| Compound | Space group | System | Theory | Remark | Result |
|---|---|---|---|---|---|
| Mg6Y2Zr | P6/mmm, No. 191 | neutral zirconium-on-yttrium antisite (ZrY), simulation box of 27 atoms | DFT-HSE06 | - | D(E) averaged from about 0.4 eV below to about 0.4 eV above EF 0.692 states/eV per atom |
| GdFeSi | P4/nmm, No. 129 | gallium atom occupying a silicon lattice site (GaSi), substituted fraction x = 1/8 | DFT-r2SCAN | doubtful: it relaxed to a cell whose proportions differ from the given one's by over 8% | D(E) averaged from about 0.4 eV below to about 0.4 eV above EF 0.642 states/eV per atom; spin polarisation in the vicinity of the Fermi level -4.57 %; total spin magnetic moment of the cell 82.06 μB; maximum atom-resolved spin moment 7.333 μB |